Task: estimate the hybrid DFT (HSE06) result for a bismuth substitutional on copper in 2H-copper aluminum oxide (No. 194) (site fraction 1/8) (remark: doubtful: it includes the strain energy of another functional's geometry).
Answer: substitution energy 2.04 eV

Task: estimate the DFT (LDA) result for a cadmium substitutional on aluminum in AuAlS₂ (No. 72) (site fraction 1/8) (remark: doubtful: it includes the strain energy of another functional's geometry).
Answer: substitution energy 2.10 eV